{"formula": "RhSbAs", "sg": "P21/c", "xc": "DFT (r2SCAN)", "single-crystal elastic constant C46 [GPa]": -24.7}